| crystal | space group | system | theory | remark | result |
|---|---|---|---|---|---|
| GaGeSi4Se | P-3m1 | - | a learned potential, on slabs that it relaxed and DFT didn't | - | ⟨γ⟩_Wulff (MLIP-relaxed slabs, not DFT-relaxed) 0.34 J/m²; fractional contribution of the dominant facet family to the Wulff surface area, using MLFF-relaxed rather than DFT-relaxed slabs 83 %; flatness of the Wulff construction from slabs optimized with a machine-learned interatomic potential and not with DFT 9.06; Wulff shape elongation (MLIP-relaxed slabs, no DFT relaxation) 1; Wulff particle sphericity Ψ (surface slabs relaxed by a machine-learning force field, not DFT) 0.46 |
| nickel trialuminide (112) | Cmcm | nonmagnetic calculation | r²SCAN | - | vacuum work function 4.36 eV |
| Ti3Se2S2 (101) | C2/m | - | r²SCAN | - | adsorption energy of intact NH3 (r²SCAN) -1.02 eV |
| TaAlNi2O6 | R3 | - | r2SCAN+U | - | compression modulus 201 GPa |
| La3Sr2Ge3 | P6_3/mcm | - | r2SCAN+rVV10 | - | mass density 5.41 g/cc; energy above the lowest-energy combination of other phases 53 meV/atom; crystal binding energy relative to isolated atoms 4.37 eV/atom; DOS at the Fermi level 0.08 per eV per atom |
| ordered Sn0.25Ge0.5Si0.25 | R3m | - | r²SCAN | - | calculated electronic band gap 0.00 eV |
| Ag5Ba | P6/mmm | - | r²SCAN | - | compression modulus 62 GPa |
| Ir2RuCsAs3 | P2_1/m | - | r²SCAN | - | total magnetic moment per atom 0.00 μB per atom |
| Bi3SbO8 | P-1 | - | HSE06 | - | calculated min. direct gap 2.98 eV; calculated energy gap including spin-orbit interaction 2.82 eV |
| sodium ditungstate | Cmce | - | HSE06 | - | calculated electronic band gap 5.45 eV |
| Al4ZnPtAs4 | I-4 | - | r²SCAN | - | formation energy from the elements -0.45 eV/atom |
| Re2BC | P-6m2 | - | r²SCAN | - | γ (most stable face and termination, C-rich limit) 3.39 J/m²; C-rich-limit work function ϕ of the energetically favoured termination of the easiest-to-form face 4.38 eV |
| CaTaN2 | R-3m | (10-14) surface | r²SCAN | on (10−14), N next to Ca, H to N | r2SCAN energy of NH3 fragments coadsorbed on neighboring sites -0.66 eV |
| MgBi2O4 | P2_1/c | - | r2SCAN+rVV10 | - | mass density 7.82 g/cc; crystal binding energy relative to isolated atoms 4.42 eV/atom |
| pseudobrookite TiSc2O5 | - | - | r2SCAN+rVV10 | - | compression modulus 179 GPa |
| PbAs2O6 | P-31m | - | r²SCAN | - | formation energy from the elements -1.39 eV/atom |
| MoTiZrO7 | P2_1/c | - | r2SCAN+rVV10 | - | total magnetic moment per atom 0.00 μB per atom |
| Ge3Se5F2 | C2221 | - | HSE06+D3 | - | calculated electronic band gap 2.60 eV |
| Ca2Li3PN4 | P-3m1 | - | r²SCAN | - | electronic contribution to the dielectric constant from r2SCAN 4.86 |
| SrPtF6 | R-3 | - | r2SCAN0 | - | formation energy from the elements -2.69 eV/atom |
| Cd3ZnTe4 | P-43m | (331) surface | r²SCAN | - | specific surface energy 0.36 J/m² |
| BiSn5Se6 | C2/m | - | rev-vdW-DF2 | - | formation energy from the elements -0.41 eV/atom |
| Ta2Sn4Zn5O18 | R-3 | - | r2SCANh | - | calculated min. direct gap 4.10 eV; mass density 7.34 g/cc; energy above the lowest-energy combination of other phases 103 meV/atom |
| Cs2Cu3O4 | R-3m | - | r2SCAN+U+rVV10 | - | compression modulus 46 GPa |